Simulation summary

Cmcm ZrSi2(021) on R3c BiFeO3(11-20) was studied in r2SCAN+rVV10 (remark: this method failed a lab check: work of separation), where its ideal work of separation equals 2.33 J m-2.
Si2N2O(110) [Cmc21] on a LaAlO3(0001) [R-3c] substrate was studied in r2SCAN+rVV10, where its ideal work of separation equals 2.12 J m-2, its closest atomic contact across the interface equals 1.68 angstrom and its interface dipole potential step ΔV equals 2.80 eV.
Within r2SCAN+rVV10, Mo2GaC(0001) [P63/mmc] on a La2Si2O7(001) [P21/c] substrate (remark: this method failed a lab check: work of separation) is found to have an ideal work of separation of 1.77 J m-2.
AcH2(110) [Fm-3m] on a Ca2SnO4(010) [Pbam] substrate was studied in r2SCAN+rVV10 (remark: this method failed a lab check: work of separation), where its ideal work of separation equals 2.83 J m-2.
Y2C(10-14) [R-3m] on a SrY2O4(001) [Pnma] substrate was studied in r2SCAN+rVV10 (remark: this method failed a lab check: work of separation), where its ideal work of separation equals 1.08 J m-2.
Within r2SCAN+rVV10, Mo5Si3(101) [I4/mcm] on a C(0001) [P63/mmc] substrate is found to have an ideal work of separation of 0.82 J m-2, a closest atomic contact across the interface of 2.28 angstrom and a contact potential difference Φ(film) − Φ(substrate) of -0.02 eV.
the Al(111)–olivine-type BeAl2O4(100) interface was studied in r2SCAN+rVV10 (remark: this method failed a lab check: a work of adhesion's change between two substrates), where its ideal work of separation equals 1.35 J m-2, its work of adhesion (lesser of the work of separation and twice the metal surface energy) equals 1.35 J m-2 and its contact angle equals 72 degrees.
Ag(110) [Fm-3m] on an AlInP2(100) [P-4m2] [zincblende (110)] substrate was studied in r2SCAN+rVV10 (remark: this method failed a lab check: work of separation), where its ideal work of separation equals 1.41 J m-2.
Sb2S3(100) [Pnma] on a ZnAl2Se4(100) [I-4] substrate was studied in r2SCAN+rVV10, where its ideal work of separation equals 0.38 J m-2, its closest atomic contact across the interface equals 2.24 angstrom and its interface dipole potential step ΔV equals -0.93 eV.
Within r2SCAN+rVV10, R3m InSe(0001) on F-43m InP(111)B is found to have an ideal work of separation of 0.35 J m-2, a closest atomic contact across the interface of 2.68 angstrom and an interface dipole potential step ΔV of -0.27 eV.
Within r2SCAN+rVV10, MoP2(111) [Cmc21] on a Ni3S2(10-11) [R32] substrate is found to have an ideal work of separation of 1.58 J m-2, a closest atomic contact across the interface of 2.11 angstrom and a contact potential difference Φ(film) − Φ(substrate) of 0.16 eV.
Within r2SCAN+rVV10, InAs(100) [F-43m] on a Cu2ZnSiTe4(001) [I-42m] substrate is found to have an ideal work of separation of 1.16 J m-2, a closest atomic contact across the interface of 2.35 angstrom and an interface dipole potential step ΔV of 0.49 eV.